DFT results

At the DFT-LDA level, VRuRhPt (Pmmm) (remark: doubtful: it includes the strain energy of another functional's geometry) shows a formation energy of -0.4 eV per atom. According to DFT-LDA, MgCd3SeTe2S (Pm) has a formation energy of -0.6 eV per atom. According to LAK, Pt3Se2 (R32) (remark: doubtful: it includes the strain energy of another functional's geometry) has a formation energy of -0.1 eV per atom. At the HSE level, SrGa2Ge2 (P-3m1) shows a formation energy of -0.4 eV per atom. According to MACE-MPA-0 (machine-learned potential), Sc3PtNi2 (P4/mmm) has a formation energy of -0.7 eV per atom. According to optB86b-vdW, MgAl2Se4 (Fd-3m) has a formation energy of -1.0 eV per atom. According to SevenNet-0 (machine-learned potential), Pb3InO (Pm-3m) has a formation energy of -0.3 eV per atom. According to r²SCAN, HgCd3STe3 (R3m) has a formation energy of -0.5 eV per atom.